DFT results

Calculations on the reaction RuCp2(g) + 25/2 O2(g) → Ru(s) + 10 CO2(g) + 5 H2O(g) with CCSD(T) with measured sublimation enthalpies yield a reaction enthalpy at 298 K of -56.00 eV. Calculations on the reaction Rh(C2H4)2(Cp)* → Rh(cyclo[CCHCHCHCH])(C2H4)2* + H* on Rh(111) precovered with 10.2 O per nm² (1.57 nm² cell) with harmonic transition-state theory on optB88-vdW//rev-vdW-DF2 (remark: the same calculation in rev-vdW-DF2 missed its lab check on clean surfaces' barriers; includes a transfer of charge that depends on the cell, and is probably overstated; may be too fast, as any rise to the separated fragments isn't counted) yield a log10 of the forward rate constant in s⁻¹ (200 °C) of 6.7, a log10 of the forward rate constant in s⁻¹ (300 °C) of 7.7 and a log10 of the forward rate constant in s⁻¹ (400 °C) of 8.5. Calculations on SiH2OC(CH3)(CHC(CH3)(O)) adsorbed on Ni/Si-terminated NiSi(010) (axes b < a < c) with optB88-vdW//rev-vdW-DF2 (remark: the same calculation in rev-vdW-DF2 missed its lab check; some starts fell apart, so it may be short-lived) yield a formation energy (against CH4(g), H2O(g), SiH4(g) and H2(g)) of 1.88 eV. Calculations on InGaZnO4 (R3m) with Zr on 25% of the Ga sites (3.1×10²¹ cm⁻³) (crystal with Ga and Zn in separate layers, periodic array of neutral dopants, at the undoped r2SCAN lattice, no spin-orbit coupling) with r2SCAN (remark: the same calculation in HSE06 missed its lab check) yield an optical effective mass along c (undoped host with as many electrons in rigid bands) of 1.01 m_e and an optical effective mass perpendicular to c (undoped host with as many electrons in rigid bands) of 0.561 m_e. Calculations on a H–O defect pair (H_i–O_i) in monoclinic HfO2 (P2_1/c) (charge 0, spin 1/2, about C1 symmetry, nucleus: O with 1 O at 2.02 Å, 3 Hf at 2.18 to 2.19 Å and 1 H at 2.28 Å, with the most spin) with r²SCAN on HSE06 geometries (remark: this charge is never the stable one; in a test radical the isotropic part was over 25% off the all-electron value) yield an isotropic ¹⁷O hyperfine coupling a of -86.8 MHz and an axial ¹⁷O hyperfine coupling b (A∥ = a + 2b) of -107 MHz. With HSE06 on r²SCAN geometries, we obtain for a Zn atom (neighbours O at 1.91, 1.99 and 2.00 Å; H at 1.62 Å; nearest metal In at 3.01 Å; 1.62 Å from the defect) at an O vacancy holding one H (charge -1; as H on metal; the missing O was bonded to 2 In and 1 Zn; nearest metals Ga at 1.1 Å, Zn at 1.8 Å, Zn at 2.0 Å, In at 3.3 Å and Zn at 3.4 Å) in amorphous In-Ga-Zn-O (In:Ga:Zn = 3:1:1) (remark: such values missed their lab check; a learned potential made the glass; it may ionize in a larger cell; metals trap two of the electrons, and in HSE06 such forms are almost never as stable as charge +1) a quadrupole coupling C_Q of ⁶⁷Zn of 16.1 MHz and a field-gradient asymmetry η of 0.50. With ωB97M-V//r²SCAN+rVV10, we obtain for H2 adsorbed on a full inhibitor layer of 1,2,4-triazole (bound by triazole + OH* → C2H2N3* + H2O; 3.4 per nm²) on amorphous SiO2 film surface with an areal OH density of 4.1/nm² (1.45 nm² cell) (remark: r2SCAN+rVV10 missed its lab check on layers' densities and losses; one patch of a glass that a learned potential made; the slab has a lower form) a molecular adsorption energy (negative if bound) of -0.09 eV. Calculations on an O atom (of a hydroxyl; neighbours Ga at 1.84 Å (which has 4 O), In at 2.17 Å (6 O); H at 0.997 Å; 1.0 Å from the defect) at interstitial H (charge +1; as a hydroxyl; nearest metals Zn at 2.4 Å, Ga at 2.4 Å, In at 2.7 Å, Zn at 3.1 Å and In at 3.1 Å) in amorphous In-Ga-Zn-O (In:Ga:Zn = 1:3:2) with r²SCAN with a full core hole (remark: such values missed their lab check; a learned potential made the glass) yield a shift of the onset of the O K-edge absorption (relative to the same atom without the defect) of 1.74 eV and a shift of the centroid of the O K-edge absorption (relative to the same atom without the defect) of 1.05 eV.